{"formula": "N adatom on AlN(0001) with 3/4 of the top-layer Al atoms capped by NH2 and 1/4 by NH3", "case": "areal density of adsorbates: 1.00 nm⁻²", "xc": "r²SCAN+rVV10", "remark": "the slab has an unscreened polarization field; at best metastable, as a reacted form is lower in r2SCAN+rVV10", "adsorption-induced deformation energy of the surface [eV]": 0.80, "adsorbate-surface interaction energy E_int at the adsorbed geometry [eV]": -1.74, "non-local dispersion part of the adsorption energy [eV]": -0.11, "change in zero-point vibrational energy on adsorption [eV]": 0.09, "highest-frequency harmonic mode of the adsorbate [cm-1]": 1019}
{"formula": "vanadium trialuminide (VAl3)", "sg": "I4/mmm, #139", "case": "(103) surface, outer planes as cut: Al/V/Al/Al at depths of 0.0/0.6/1.1/1.7 Å, axes: 3.8 × 3.8 × 8.3 Å", "xc": "RPBE//rev-vdW-DF2", "remark": "not checked against measurements", "vacuum work function [eV]": 4.23}
{"formula": "H-covered Si(001)-2×1, with one C atom just under the site", "case": "reaction SiCl2(g) + H* → SiHCl2* (insertion in a surface bond) at a surface Si atom, A = 2.36 nm² per surface cell", "xc": "ωB97M-V//r²SCAN+rVV10", "remark": "not checked against measurements", "precursor-state adsorption energy before reaction (negative = bound) [eV]": -0.45, "ΔE_rxn from the separated reactants to the product [eV]": -1.73}
{"formula": "dissociative attachment process e + CF3SO3H → H⁻ + CF3SO3 in the gas phase", "case": "parent molecule: trifluoromethanesulfonic acid", "xc": "B2GP-PLYP-D3(BJ)//ωB97X-D3(BJ)", "remark": "not checked against measurements", "0 K thermochemical limit for the reaction [eV]": 4.12}
{"formula": "gaseous chlorine (Cl2)", "case": "Cl atom (bonded to Cl; one of 2 alike), isolated-molecule calculation", "xc": "PBEsol ΔSCF on r²SCAN+rVV10 geometries", "vacuum-referenced Cl 2p3/2 core-level binding energy calibrated against one experimental peak [eV]": 207.91, "chemical shift ΔEb of the chlorine 2p3/2 binding energy relative to chlorine bonded to hydrogen in HCl vapour [eV]": 0.52}
{"formula": "the reaction (CH3)2NNH2* + O* → CH3N(CH2)NH2* + OH* on Mo(110)", "xc": "rev-vdW-DF2", "dTS(C-H), breaking bond [Å]": 1.51, "TS H···O distance (bond formation) [Å]": 1.17, "ν_imag of the transition state (magnitude, slab frozen) [cm-1]": 1092, "net adsorbate charge at the transition state from Bader analysis [e]": -1.07, "change in forward activation energy on including zero-point energy [eV]": -0.14}
{"formula": "clean Cu(111)", "case": "ordered monolayer of the sulfonic acid C12H26O3S (R-SO3H → RSO3* + ½ H2, R = dodecyl), coverage 4.55 molecules nm⁻², 1 per surface cell", "xc": "rev-vdW-DF2", "remark": "this kind of calculation missed its lab check", "monolayer thickness d between the uppermost atoms of the uncoated substrate and of the molecules, neglecting H [Å]": 15.0}
{"formula": "Si(100)-(2×1) with two H per dimer, one on each dimer atom", "case": "reaction HfCp(OMe)3 → Hf(C5H5)(OMe)2* + OMe* (opening one of the surface's Si-Si bonds; HfCp(OMe)3 = (cyclopentadienyl)trimethoxohafnium), A = 1.18 nm² per cell", "xc": "optB88-vdW//r²SCAN+rVV10", "remark": "r2SCAN+rVV10 missed its lab check on barriers; a lower path may exist", "activation energy Ea referenced to the adsorbed state [eV]": 2.09, "TS energy relative to separated reactants [eV]": 1.38}
{"formula": "aqueous-phase hydrolysis of the Si-N linkage by water in the Si(CH3)3-NHSiH3 cluster representing SiCN", "case": "direct mechanism in pure water, no adduct, 3 extra explicit H2O", "xc": "PBE0-D3(BJ)/SMD//B3LYP-D4", "remark": "this method missed its lab check; ωB97M-V's Si-N barriers are far below those from measured etch rates", "Δ‡G at 25 °C (greatest increase from the reactants or any preceding local minimum) [kJ mol⁻¹]": 121.7, "log10(k_Eyring/s⁻¹) per bond at 25 °C in pure water": -8.5}
{"formula": "the reaction SiH3CH3* → SiH2CH3* + H* on Si-terminated tetragonal WSi2(112)", "xc": "optB88-vdW//rev-vdW-DF2", "remark": "the same calculation in rev-vdW-DF2 missed its lab check", "transition-state energy relative to the adsorbed reactant [eV]": 0.42, "transition-state energy referenced to the vapour-phase reactant [eV]": 0.04}
{"formula": "dissociation step C2H2(a) → 2 CH(a) on IrSi(011) with an outermost Si layer (cell edges b < a < c)", "xc": "RPBE//rev-vdW-DF2", "remark": "a much lower path may exist", "transition-state energy relative to the adsorbed reactant [eV]": 2.28, "transition-state energy referenced to the vapour-phase reactant [eV]": 0.71}
{"formula": "Rh", "sg": "Fm-3m", "case": "Mg migration by the vacancy mechanism, path: the lowest for long-range travel, on Rh's site, paired with a vacancy of Rh", "xc": "RPBE", "remark": "the same calculation in PBEsol missed its lab check", "lowest eigenvalue of the saddle-point elastic dipole tensor relative to the orientation-averaged ground state (positive for lattice expansion) [eV]": -1.3, "intermediate principal value of the saddle-point elastic dipole tensor relative to the orientation-averaged ground state (positive = expansive) [eV]": 2.4, "largest principal value of the saddle-point elastic dipole tensor relative to the orientationally averaged ground-state dipole tensor (positive for lattice expansion) [eV]": 12.5}
{"formula": "rock salt AlN with Zr on 12.5% of the cation sites and compensating vacancies on 4.17% of the cation sites", "case": "stress-free, one quasi-random Al40Zr6N48 cell", "xc": "r²SCAN+rVV10", "effective coordination number of Al": 5.8, "mean bond length of aluminum atoms [Å]": 2.036, "effective coordination number of Zr": 5.4, "mean bond length of zirconium atoms [Å]": 2.131, "effective coordination number of N": 5.5, "mean bond length of nitrogen atoms [Å]": 2.046}
{"formula": "a Si vacancy near the interface of pseudomorphic Si0.5Ge0.5 on Si(001)", "case": "3.5 Å into the Si0.5Ge0.5 from interface 1, at a site bonded to 2 Ge + 2 Si", "xc": "r²SCAN", "remark": "one site in one model; the same calculation in HSE06 missed its lab check", "U_eff (q = -1) [eV]": 0.11}
{"formula": "sphalerite-type GaN with Ca and Zr occupying 8.33% and 8.33% of the cation sublattice, respectively", "case": "zero stress, one Ga40Ca4Zr4N48 special quasirandom structure (SQS)", "xc": "LDA", "remark": "not checked against measurements", "ΔE vs. wurtzite (B4) [meV per formula unit]": 28.2}
{"formula": "cubic indium(III) phosphide", "sg": "F-43m, #216", "case": "O_P-H_i pair, charge state +2", "xc": "r²SCAN", "Bader atomic charge at a single In site (distance to defect centre: 4.2 Å) [e]": 0.79, "q_Bader(P) averaged over 4 atoms 4.2 Å from the defect center [e]": -0.81, "Bader atomic charge at a single P site (distance to defect centre: 5.1 Å) [e]": -0.81, "q_Bader(P) averaged over 2 atoms 5.2 Å from the defect center [e]": -0.81}
{"formula": "Ta(NMe2)5 adsorbed on hydroxylated monoclinic HfO2(-111), with 2.3 terminal OH and 2.3 bridging OH per nm²", "case": "undissociated, 0.76 molecules/nm²", "xc": "rev-vdW-DF2//r²SCAN+rVV10", "remark": "not checked against measurements; at best metastable, as a reacted form is lower in r2SCAN+rVV10", "adsorption energy (negative if bound) [eV]": -1.10}
{"formula": "AlMe3 adsorbed on TiN(111), with a full layer of F in the places of the next N", "case": "coverage 1.08 per nm², intact", "xc": "rev-vdW-DF2", "remark": "not checked against measurements; an idealized termination; counts from the monomer, though the vapour can be largely dimers", "adsorption energy (negative if bound) [eV]": -0.42}
{"formula": "the aqueous equilibrium [PtCl3(H2O)]⁻ + Cl⁻ ⇌ [PtCl4]²⁻ + H2O", "xc": "r²SCAN-D4/SMD//B3LYP-D4 with no outer waters", "remark": "the same calculation in ωB97M-V/SMD missed its lab check; the method's mean absolute error on like measurements is 8.8 log units", "log10 of the association constant at 25 °C": 7.0}
{"formula": "single Cu adatom on bare rutile TiO2(110)", "case": "no reaction with the surface", "xc": "rev-vdW-DF2", "remark": "the same calculation in r2SCAN+rVV10 missed its lab check; depends on the slab's thickness", "single-atom adsorption strength relative to the gas-phase atom (higher = more strongly bound) [eV]": 1.83}
{"formula": "conversion of adsorbed RhCl(CO)2 and adsorbed AlCl3 into adsorbed AlCl4 and adsorbed Rh(CO)2 on Al/Rh-terminated RhAl(110)", "xc": "harmonic transition-state theory on rev-vdW-DF2", "remark": "this method missed its lab check on barriers; a lower path, on which other bonds change too, may exist; only an estimate, as no saddle converged", "log10(kf/s⁻¹) at 200 °C, per site at unit coverages": 10.8, "log10(kf/s⁻¹) at 300 °C, per site at unit coverages": 11.2, "log10(kf/s⁻¹) at 400 °C, per site at unit coverages": 11.6, "log10 of the reverse rate constant in s⁻¹ at 300 °C, per site at unit coverages": 8.4}
{"formula": "clean MgO(100)", "case": "reaction Mg* + MoF6(g) → [1 Mo in Mg's place, with 4 F adsorbed]* + MgF2(g) at a top Mg atom (originally bonded to 5 O), surface area of 1.41 nm² per cell", "xc": "rev-vdW-DF2//r²SCAN+rVV10", "remark": "not checked against measurements", "conversion reaction energy [eV]": -2.06}
{"formula": "ZB Al0.75Sc0.25N containing 8.33% indium (cation basis)", "case": "zero stress, one Al32Sc12In4N48 special quasirandom structure (SQS)", "xc": "r²SCAN+rVV10", "effective coordination number of Al": 4.0, "mean bond length of aluminum atoms [Å]": 1.911, "effective coordination number of Sc": 4.0, "mean bond length of scandium atoms [Å]": 2.069, "effective coordination number of In": 4.0, "mean bond length of indium atoms [Å]": 2.128}
{"formula": "β-Si3N4", "sg": "P63/m", "case": "interstitial Ta, charge +1, spin 1, about S6 symmetry, nucleus: N with 3 Si at 1.71 to 1.73 Å, 4.46 Å from the atom with the most spin, mean of 6 alike", "xc": "PBEsol on HSE06 geometries", "¹⁴N Fermi contact hyperfine constant [MHz]": 0.60, "¹⁴N dipolar HFCC A_dip (A∥ = A_iso + 2A_dip) [MHz]": 0.11, "CQ(¹⁴N) [MHz]": -2.24, "net unpaired spin inside the atomic Voronoi polyhedron [electrons]": 0.002}
{"formula": "a-InGaZnO4 at a low density of 5.53 g/cm³", "case": "O atom (bonded to 2 In and 2 Zn; 2.68 Å from the defect) at interstitial H (charge -1; as H on metal; nearest metals Zn at 1.7 Å, In at 1.9 Å, Zn at 2.9 Å, In at 2.9 Å and In at 3.4 Å)", "xc": "r²SCAN", "remark": "such values missed their lab check; a learned potential made the glass; usually not the lowest form at this charge", "nuclear quadrupole coupling constant C_Q of ¹⁷O [MHz]": 1.71, "EFG tensor asymmetry": 0.43}
{"formula": "a-InGaZnO (In:Ga:Zn = 1:1:2)", "case": "Ga atom (bonded to 4 O; 3.10 Å from the defect) at an O vacancy holding one H (charge +1; as H on metal; the missing O was bonded to 1 In and 2 Zn; nearest metals Zn at 1.8 Å, In at 2.0 Å, Zn at 2.8 Å, Zn at 2.9 Å and Zn at 3.0 Å)", "xc": "r²SCAN", "remark": "not checked against measurements; a learned potential made the glass; without the cell's charged background, about 0.2 eV higher per unit of positive charge; with the core hole its sign may differ", "initial-state ΔBE(Ga 1s) vs. the Ga mean in the defect-free film [eV]": -0.12, "initial-state contribution to the Ga 1s binding energy shift, referenced to the same atom with no defect present [eV]": 0.01}
{"formula": "gaseous AsCl2(SMe)", "case": "name: dichloro(methanethiolato)arsine", "xc": "binary-encounter-Bethe (BEB) theory on Hartree-Fock orbitals with an ωB97M-V threshold", "remark": "not checked against measurements", "total cross section for ionization by electron impact at 70 eV [Å²]": 15.9, "total cross section for ionization by electron impact at 100 eV [Å²]": 15.2, "total cross section for ionization by electron impact at 200 eV [Å²]": 11.6, "total cross section for ionization by electron impact at 500 eV [Å²]": 6.57, "total cross section for ionization by electron impact at 1000 eV [Å²]": 3.92}
{"formula": "bare Ru(0001) versus amorphous HfO2 with 6.7 OH per nm²", "case": "initial uptake of HfCl4 after the inhibitor trimethoxy(propyl)silane (100 Pa; a full layer wherever it stays), precursor at 10 Pa", "xc": "transition-state theory on r²SCAN+rVV10 (no better than guessing on published processes)", "remark": "this method missed its lab check on sticking probabilities; first steps on ideal surfaces, not a film's selectivity; one patch of a glass that a learned potential made; the limits are for a further step that takes 1 s or no time; this approach missed its lab check on selectivity; uptake on Ru(0001) is rough", "lower bound on log10 of the ratio of uptake rates, Ru(0001) to HfO2, at 150 °C": -0.8, "upper limit of log10 of the uptake rate on Ru(0001) over that on HfO2 at 150 °C": 2.6}
{"formula": "rutile stannic oxide", "case": "point defect Ca_Sn, charge state -2", "xc": "r²SCAN", "distance of the calcium atom from its nominal lattice position [Å]": 0.00}
{"formula": "acidic Si–N hydrolysis (cluster: Si(CH3)(NH2)2-NHSiH3, model for: SiCN, etchant: aq. H3O⁺)", "case": "3 additional explicit H₂O, etchant at 1 mol L⁻¹, associative reaction path", "xc": "PBE0-D3(BJ)/SMD//B3LYP-D4", "remark": "this method missed its lab check; probably overstates the barrier, as another protonated group would leave first; ωB97M-V's Si-N barriers are far below those from measured etch rates", "ΔG‡ at 25 °C (maximum rise in G from the reactants or any prior on- or off-path minimum) [kJ mol⁻¹]": 62.6, "common logarithm of the transition-state theory (TST) rate per bond per second in 1 molar etchant at 25 °C": 1.8}
{"formula": "one W atom replacing one Al atom 2.8 Å under the Al-terminated (100) face of RuAl", "xc": "rev-vdW-DF2", "perpendicular height of tungsten measured from the outermost atoms of the clean surface [Å]": -2.88, "shift of W from its lattice site [Å]": 0.07, "r(W–nearest Ru) [Å]": 2.55, "r(W–nearest Al) [Å]": 2.92, "Bader effective charge of W [e]": 0.78, "Δr_max (host atoms) [Å]": 0.06}
{"formula": "WH2Cl3⁺ + Cl dissociation channel of the isolated, rearranged WH2Cl4⁺ ion", "xc": "ωB97M-V//ωB97X-D3(BJ)", "remark": "not checked against measurements", "E_diss at 0 K [eV]": 3.29}